When the barium magnesium germanide BaMg$_{2}$Ge$_{2}$ [I4/mmm, #139] is calculated with LDA, the electronic density of states near the Fermi level (within about 0.2 eV) is 0.362 states/eV per atom.